Calculated properties

We ran rev-vdW-DF2 on the (101) surface of Mg2Rh3In (space group P4/mmm) (11.9 Å film) and found that its work function φ is 4.08 eV. We ran PBEsol on a (100)-oriented Hf₄VN₄ surface (space group I4/m) (3.4 Å slab) and found that its work function φ is 2.92 eV.